compound; space group; functional; result
Ta5VSi2; P-4m2, tetragonal; r2SCAN meta-GGA; "crystal density 13.12 g cm⁻³; mean nearest-neighbor separation 2.585 Å; lattice parameter along the a axis 5.071 Å; cell length c 4.978 Å; average distance between V and its 14 nearest neighbours 2.931 Å; average distance between Ta and its 14 nearest neighbours 2.928 Å"
ordered Zr0.75Ti0.25O2; Cm, monoclinic; HSE06 hybrid DFT; "crystal density 4.436 g cm⁻³; mean nearest-neighbor separation 1.946 Å; lattice parameter along the a axis 12.98 Å; cell parameter along the b axis 3.927 Å; cell length c 6.896 Å; conventional unit cell angle β 106.9 degrees"
Fe3PbGe2; P6/mmm, hexagonal; DFT (PBEsol); "crystal density 9.608 g cm⁻³; mean nearest-neighbor separation 2.467 Å; lattice parameter along the a axis 5.188 Å; cell length c 3.856 Å; average distance between Ge and its 6 nearest neighbours 2.441 Å; average distance between Pb and its 6 nearest neighbours 2.594 Å"
SrGe2I6; C2/m, monoclinic; r2SCAN+rVV10; "crystal density 4.677 g cm⁻³; mean nearest-neighbor separation 3.029 Å; lattice parameter along the a axis 18.61 Å; cell parameter along the b axis 4.380 Å; cell length c 8.837 Å; conventional unit cell angle β 101.4 degrees"
Rh4CuAg4; Imm2; r2SCAN meta-GGA; "crystal density 11.12 g cm⁻³; mean nearest-neighbor separation 2.690 Å; lattice parameter along the a axis 3.942 Å; cell parameter along the b axis 8.251 Å; cell length c 8.328 Å; average distance between Cu and its 12 nearest neighbours 2.741 Å"
Ta3VCr2Co2; I4mm; r2SCAN meta-GGA; "crystal density 12.34 g cm⁻³; mean nearest-neighbor separation 2.580 Å; lattice parameter along the a axis 4.297 Å; cell length c 11.89 Å; average distance between Ta and its 14 nearest neighbours 2.791 Å; average distance between V and its 14 nearest neighbours 2.772 Å"
ordered CaPtSi0.5Ge2.5; Amm2, orthorhombic; r2SCAN meta-GGA; "crystal density 7.367 g cm⁻³; mean nearest-neighbor separation 2.597 Å; lattice parameter along the a axis 6.221 Å; cell parameter along the b axis 6.278 Å; cell length c 9.944 Å; average distance between Ca and its 18 nearest neighbours 3.387 Å"
Rb2Mg2BiAs; Imma, orthorhombic; HSE06 hybrid DFT; "crystal density 4.250 g cm⁻³; mean nearest-neighbor separation 3.076 Å; lattice parameter along the a axis 6.763 Å; cell parameter along the b axis 6.821 Å; cell length c 17.05 Å; average distance between As and its 4 nearest neighbours 2.731 Å"
FeNi5B4; C2/m, monoclinic; DFT (PBEsol); "crystal density 7.752 g cm⁻³; mean nearest-neighbor separation 1.977 Å; lattice parameter along the a axis 5.378 Å; cell parameter along the b axis 6.184 Å; cell length c 5.372 Å; conventional unit cell angle β 109.7 degrees"
UWB4; Cmmm, orthorhombic; DFT (PBEsol); "crystal density 12.56 g cm⁻³; mean nearest-neighbor separation 1.983 Å; lattice parameter along the a axis 7.313 Å; cell parameter along the b axis 9.326 Å; cell length c 3.605 Å; average distance between W and its 11 nearest neighbours 2.395 Å"
V2OH4; C2/m, monoclinic; r2SCAN meta-GGA; "crystal density 4.147 g cm⁻³; mean nearest-neighbor separation 1.793 Å; lattice parameter along the a axis 5.321 Å; cell parameter along the b axis 3.068 Å; cell length c 6.235 Å; conventional unit cell angle β 106.5 degrees"
Ti6Ni3AgAl2; I4mm, tetragonal; r2SCAN meta-GGA; "crystal density 5.827 g cm⁻³; mean nearest-neighbor separation 2.637 Å; lattice parameter along the a axis 4.017 Å; cell length c 22.08 Å; average distance between Ni and its 13 nearest neighbours 2.766 Å; average distance between Ag and its 13 nearest neighbours 2.840 Å"
Sc2Co3Al; R-3m; DFT (PBEsol); "crystal density 5.935 g cm⁻³; mean nearest-neighbor separation 2.516 Å; lattice parameter along the a axis 4.997 Å; cell length c 11.40 Å; average distance between Co and its 12 nearest neighbours 2.652 Å"
Sc6O5; C2/m, monoclinic; r2SCAN meta-GGA; "crystal density 4.368 g cm⁻³; mean nearest-neighbor separation 2.204 Å; lattice parameter along the a axis 5.471 Å; cell parameter along the b axis 9.444 Å; cell length c 5.463 Å; conventional unit cell angle β 109.6 degrees"
Ag5PdAl9; R3; r2SCAN meta-GGA; "crystal density 5.692 g cm⁻³; mean nearest-neighbor separation 2.552 Å; lattice parameter along the a axis 7.517 Å; cell length c 15.89 Å; average distance between Ag and its 11 nearest neighbours 2.787 Å; average distance between Pd and its 11 nearest neighbours 2.735 Å"
ordered Ge5Sn1.5Si0.5C; Cm, monoclinic; r2SCAN meta-GGA; "crystal density 5.471 g cm⁻³; mean nearest-neighbor separation 2.259 Å; lattice parameter along the a axis 13.61 Å; cell parameter along the b axis 7.834 Å; cell length c 7.884 Å; conventional unit cell angle β 125.0 degrees"
ordered Cs2SeTe1.5S0.5; P1, triclinic; HSE06 hybrid DFT; "crystal density 4.107 g cm⁻³; mean nearest-neighbor separation 2.931 Å; lattice parameter along the a axis 7.468 Å; cell parameter along the b axis 7.432 Å; cell length c 8.630 Å; mean nearest-neighbour distance of S 2.212 Å"
WCo2Pt; Cmcm; r2SCAN meta-GGA; "crystal density 16.31 g cm⁻³; mean nearest-neighbor separation 2.488 Å; lattice parameter along the a axis 5.405 Å; cell parameter along the b axis 8.949 Å; cell length c 4.182 Å; average distance between Co and its 12 nearest neighbours 2.606 Å"
SnGe5Se3TeS2; Cm, monoclinic; DFT (PBEsol); "crystal density 5.607 g cm⁻³; mean nearest-neighbor separation 2.621 Å; lattice parameter along the a axis 13.49 Å; cell parameter along the b axis 3.958 Å; cell length c 11.39 Å; conventional unit cell angle β 117.6 degrees"
Ca2Ni6CuAg3; Imm2, orthorhombic; r2SCAN meta-GGA; "crystal density 7.332 g cm⁻³; mean nearest-neighbor separation 2.560 Å; lattice parameter along the a axis 5.041 Å; cell parameter along the b axis 8.426 Å; cell length c 8.738 Å; average distance between Cu and its 6 nearest neighbours 2.494 Å"
Ni5Pt3Si4; I-42m, tetragonal; r2SCAN meta-GGA; "crystal density 10.21 g cm⁻³; mean nearest-neighbor separation 2.324 Å; lattice parameter along the a axis 5.378 Å; cell length c 11.14 Å; average distance between Pt and its 10 nearest neighbours 2.586 Å; average distance between Ni and its 10 nearest neighbours 2.571 Å"
La2Cu3Pd3Ni4; Cmmm, orthorhombic; r2SCAN meta-GGA; "crystal density 8.982 g cm⁻³; mean nearest-neighbor separation 2.582 Å; lattice parameter along the a axis 5.184 Å; cell parameter along the b axis 8.843 Å; cell length c 8.247 Å; average distance between Pd and its 8 nearest neighbours 2.563 Å"
BaSrTlInI6; R3, rhombohedral; r2SCAN meta-GGA; "crystal density 4.332 g cm⁻³; mean nearest-neighbor separation 3.355 Å; lattice parameter along the a axis 8.740 Å; cell length c 22.69 Å; average distance between Tl and its 6 nearest neighbours 3.537 Å; average distance between In and its 6 nearest neighbours 3.503 Å"
ordered La2Cu4GeSb2.5P0.5; I-42m, tetragonal; r2SCAN meta-GGA; "crystal density 7.557 g cm⁻³; mean nearest-neighbor separation 2.667 Å; lattice parameter along the a axis 6.290 Å; cell length c 20.54 Å; average distance between Sb and its 4 nearest neighbours 2.635 Å; average distance between P and its 4 nearest neighbours 2.328 Å"
La3Al3Ga; Imm2, orthorhombic; r2SCAN meta-GGA; "crystal density 4.856 g cm⁻³; mean nearest-neighbor separation 2.873 Å; lattice parameter along the a axis 4.358 Å; cell parameter along the b axis 4.570 Å; cell length c 19.48 Å; average distance between Ga and its 2 nearest neighbours 2.545 Å"
HfTi2Te4Se2; C2/c; r2SCAN+D3(BJ); "crystal density 6.512 g cm⁻³; mean nearest-neighbor separation 2.666 Å; lattice parameter along the a axis 6.521 Å; cell parameter along the b axis 11.30 Å; cell length c 13.04 Å; conventional unit cell angle β 90.37 degrees"
ordered Mg0.125Hg0.125Cd0.75S0.5Se0.5; Pm, monoclinic; HSE06 hybrid DFT; "crystal density 5.177 g cm⁻³; mean nearest-neighbor separation 2.566 Å; lattice parameter along the a axis 7.330 Å; cell parameter along the b axis 4.243 Å; cell length c 14.07 Å; conventional unit cell angle β 100.1 degrees"
WSeS; C2/m; r2SCAN+D3(BJ); "crystal density 8.440 g cm⁻³; mean nearest-neighbor separation 2.444 Å; lattice parameter along the a axis 26.19 Å; cell parameter along the b axis 3.233 Å; cell length c 5.588 Å; conventional unit cell angle β 101.2 degrees"
Sr2SnBiO6; Fm-3m; r2SCAN meta-GGA; "crystal density 6.694 g cm⁻³; mean nearest-neighbor separation 2.239 Å; lattice parameter along the a axis 8.407 Å; average distance between Sr and its 12 nearest neighbours 2.973 Å"
ordered AgInSe0.75S1.25; P1, triclinic; HSE06 hybrid DFT; "crystal density 5.133 g cm⁻³; mean nearest-neighbor separation 2.520 Å; lattice parameter along the a axis 6.869 Å; cell parameter along the b axis 7.171 Å; cell length c 8.459 Å; average distance between S and its 4 nearest neighbours 2.530 Å"
SnC6Si; I-4; HSE06 hybrid DFT; "crystal density 5.194 g cm⁻³; mean nearest-neighbor separation 1.702 Å; lattice parameter along the a axis 4.223 Å; cell length c 7.847 Å; average distance between C and its 4 nearest neighbours 1.745 Å"
RuPd3SiGe3; Pm, monoclinic; r2SCAN meta-GGA; "crystal density 8.987 g cm⁻³; mean nearest-neighbor separation 2.454 Å; lattice parameter along the a axis 5.779 Å; cell parameter along the b axis 3.310 Å; cell length c 6.437 Å; conventional unit cell angle β 90.02 degrees"